Simulation summary

Calculations on a Te–F defect pair (Te_{Si}–F_{i}) in c-Si (charge 0, spin 1/2, about C3v symmetry, nucleus: Si with 4 Si at 2.36 Å, 4.49 Å from the atom with the most spin, mean of 3 alike) with PBEsol on HSE06 geometries (remark: the cell is far too small for this state; sensitive to the k-mesh) yield a net spin on the atom (in its Voronoi cell) of 0.005 electrons. With HSE06, we obtain for Zn on Sn's site next to a vacancy of O in rutile SnO2 (space group P42/mnm) (charge +1, spin 1/2, about Cs symmetry, nucleus: Sn with 5 O at 1.95 to 2.04 Å, 3.93 Å from the atom with the most spin) a net spin on the atom (in its Voronoi cell) of 0.000 electrons.